Calculated properties

We ran DFT (PBE) on ordered Cd$_{0.75}$Zn$_{0.25}$O (C2/m, No. 12) and found that its formation energy is -1.04 eV/atom.